Simulation summary

- RuYNaH6 (F-43m, cubic), Ru-on-Y antisite (RuY): HSE06 hybrid DFT ε(+2/+1) − Ev 0.91 eV, Ec − ε(+2/+1) 3.03 eV, ε(+1/0) − Ev 1.38 eV, Ec − ε(+1/0) 2.57 eV, ε(0/-1) − Ev 2.18 eV, Ec − ε(0/-1) 1.77 eV
- MgCa5Te6 (C2/m, monoclinic), F replacing Te (FTe), site 4i at 0.26 0 0.74: HSE06 hybrid DFT (remark: further charges may be stable) ε(+1/-1) − Ev 2.16 eV, Ec − ε(+1/-1) 0.21 eV
- SnBi6Se10 (0001) (R-3m, rhombohedral), outermost layer Se, subsurface Bi, Se, Bi, Se, Se, Bi, Se and Sn, from the bulk band edges: r²SCAN+rVV10 E_vac − E_CBM 5.1 eV
- Co4La2Ba2O11 (001) (Pmmm, orthorhombic), outermost layer 2 O, subsurface Ba, from the bulk band edges: r2SCAN meta-GGA E_vac − E_CBM 2.5 eV